formula & symmetry & functional & formation energy [eV per atom] \\
\hline
SrZn2Sb2 & P-4m2 & MACE-MPA-0 (machine-learned potential) & -0.20 \\
W3MoS7Se & P3m1 & PBE+D3(BJ) & -0.92 \\